First-principles data

crystal, symmetry, theory, elastic constant C46 [GPa]
Ca2PPt6, C2/m, r²SCAN, -1.9